| Formula | Space group | Method | Result |
|---|---|---|---|
| Sr2TaN3 (strontium tantalum nitride) | C2/c, no. 15 | DFT (r2SCAN) | hole mass (at 39° from a) 1.3 m_e; hole mass (at 39° from the normal to the ab plane) 3.9 m_e; hole mass (along b) 6.4 m_e |
| C6H7NO2 | P-1, no. 2 | r2SCAN+rVV10 | hole mass (at 20° from c) 2.1 m_e; hole mass (at 13° from the normal to the bc plane) 4.7 m_e; hole mass (at 12° from b) 5.5 m_e |
| BaNiO2 | Cmcm | r2SCAN+U | hole mass (along c) 0.67 m_e; hole mass (along a) 5.6 m_e; hole mass (along b) 15 m_e |
| BaZnBe2O4 | P-62c | DFT (r2SCAN) | hole mass (in the ab plane) 1.4 m_e; hole mass (along c) 1.8 m_e |
| C10H8N2Se | P-1, no. 2 | r2SCAN+rVV10 | hole mass (at 17° from b) 2.2 m_e; hole mass (at 25° from a) 5.2 m_e; hole mass (at 4° from the normal to the ab plane) 27 m_e |
| Rb2HgZrCl6 (rubidium mercury zirconium chloride) | R-3, no. 148 | r2SCAN+rVV10 | hole mass (in the ab plane) 1.7 m_e; hole mass (along c) 2.5 m_e |
| Bi3InTa4O16 (bismuth indium tantalum oxide) | P1, no. 1 | DFT (r2SCAN) | hole mass (at 12° from [1−10]) 1.4 m_e; hole mass (at 25° from a) 3.6 m_e; hole mass (at 6° from the normal to the ab plane) 16 m_e |
| RbAg2SbCl6 | R3, no. 146 | r2SCAN+rVV10 | hole mass (in the ab plane) 2.0 m_e; hole mass (along c) 1.5 m_e |
| CuGaGeS4 | I-4, no. 82 | DFT (r2SCAN) | hole mass (in the ab plane) 1.2 m_e; hole mass (along c) 1.4 m_e |
| C9H11Cl3N6Pt | P21/m, no. 11 | r2SCAN+rVV10 | hole mass (at 3° from [101]) 4.5 m_e; hole mass (at 9° from [10−1]) 40 m_e |
| K2Tb2ZrSe6 (potassium terbium zirconium selenide) | C2/m, no. 12 | r2SCAN+rVV10 | hole mass (along b) 0.41 m_e; hole mass (along a) 0.47 m_e; hole mass (normal to the ab plane) 8.3 m_e |
| SrCaPb2Br8 (strontium calcium lead bromide) | P2/m, no. 10 | r2SCAN+rVV10 | hole mass (at 13° from the normal to the ab plane) 0.73 m_e; hole mass (at 13° from a) 1.8 m_e; hole mass (along b) 5.7 m_e |
| CaAl2P2 (calcium aluminum phosphide) | P63/mmc, no. 194 | DFT (r2SCAN) | hole mass (in the ab plane) 0.67 m_e; hole mass (along c) 0.12 m_e |
| C8H15NO2 | P-1, no. 2 | r2SCAN+rVV10 | hole mass (at 6° from [1−10]) 7.2 m_e; hole mass (at 18° from [110]) 37 m_e |
| Ba3Sr2Ca4Mg3Si6O24 | P3, no. 143 | DFT (r2SCAN) | hole mass (in the ab plane) 17 m_e; hole mass (along c) 9.9 m_e |
| HgZnS2 (mercury zinc sulfide) | P3m1, no. 156 | DFT (r2SCAN) | hole mass (in the ab plane) 0.92 m_e; hole mass (along c) 1.8 m_e |
| NdYNBr3 | C2/m, no. 12 | r2SCAN+rVV10 | hole mass (along b) 0.83 m_e |
| C9H14N4O4 | P21, no. 4 | r2SCAN+rVV10 | hole mass (along b) 17 m_e; hole mass (at 11° from [101]) 19 m_e; hole mass (at 8° from [10−1]) 27 m_e |
| CaLa2NbO6 (calcium lanthanum niobium oxide) | R-3, no. 148 | DFT (r2SCAN) | hole mass (in the ab plane) 10 m_e; hole mass (along c) 1.8 m_e |
| LuScS2Br2 | Pmm2, no. 25 | r2SCAN+rVV10 | hole mass (along a) 0.49 m_e; hole mass (along b) 0.60 m_e; hole mass (along c) 5.2 m_e |
| Ba3MgPa2O9 (barium magnesium protactinium oxide) | P-3m1, no. 164 | DFT (r2SCAN) | hole mass (in the ab plane) 4.0 m_e; hole mass (along c) 1.1 m_e |
| AgAlCl5 | C2/c | r2SCAN+rVV10 | hole mass (at 5° from c) 3.2 m_e; hole mass (along b) 16 m_e; hole mass (at 5° from the normal to the bc plane) 38 m_e |
| Na4Au2SbAs | Amm2, no. 38 | DFT (r2SCAN) | hole mass (along a) 0.12 m_e; hole mass (along c) 1.2 m_e; hole mass (along b) 3.0 m_e |
| VO(S2O7)(SO4) | P-1, no. 2 | r2SCAN+rVV10 | hole mass (at 3° from [1−10]) 2.3 m_e; hole mass (at 27° from a) 25 m_e |
| Bi3AlMo2O12 (bismuth aluminum molybdenum oxide) | C2/c, no. 15 | DFT (r2SCAN) | hole mass (at 5° from c) 1.4 m_e; hole mass (at 5° from the normal to the bc plane) 3.0 m_e; hole mass (along b) 7.0 m_e |
| K7O2IBr2 | I4/mmm, no. 139 | r2SCAN+rVV10 | hole mass (in the ab plane) 1.3 m_e |
| YAuSnSe3 (yttrium gold tin selenide) | Pnma, no. 62 | r2SCAN+rVV10 | hole mass (along a) 0.27 m_e; hole mass (along b) 0.69 m_e; hole mass (along c) 0.70 m_e |
| hafnium dichloride | P21/m, no. 11 | r2SCAN+rVV10 | hole mass (along b) 0.91 m_e; hole mass (at 4° from a) 0.94 m_e; hole mass (at 4° from the normal to the ab plane) 1.7 m_e |
| Zn2In2Se5 (zinc indium selenide) | R3m, no. 160 | r2SCAN+rVV10 | hole mass (in the ab plane) 0.54 m_e |
| PdRhGeO6 | P42nm, no. 102 | DFT (r2SCAN) | hole mass (in the ab plane) 1.9 m_e; hole mass (along c) 2.6 m_e |
| C11H9F3RuS | P-1, no. 2 | r2SCAN+rVV10 | hole mass (at 2° from a) 3.6 m_e; hole mass (at 8° from the normal to the ac plane) 26 m_e |
| K2SmYS4 (potassium samarium yttrium sulfide) | P2/m, no. 10 | r2SCAN+rVV10 | hole mass (along b) 0.64 m_e; hole mass (along a) 0.65 m_e; hole mass (normal to the ab plane) 3.5 m_e |